First-principles data

At the r2SCAN level, an O atom (bonded to 3 In; to 4 In without the defect; 3.45 Å from the defect) at interstitial H (charge -1; as a hydroxyl; nearest metals Ga at 2.3 Å, Zn at 2.5 Å, Zn at 2.6 Å, In at 3.0 Å and Zn at 3.1 Å) in melt-quenched amorphous InGaZnO4 (quench rate 3 K/ps) (remark: not checked against measurements; a learned potential made the glass; it may ionize in a larger cell; metals trap two of the electrons, and in HSE06 such forms are almost never as stable as charge +1; without the cell's charged background, about 0.2 eV higher per unit of positive charge; with the core hole its sign may differ) shows an O 1s XPS binding energy shift (initial-state approximation) referenced to the mean of all O sites in the defect-free film of -0.09 eV and a defect-induced initial-state shift in the O 1s binding energy of the same atom of -0.87 eV.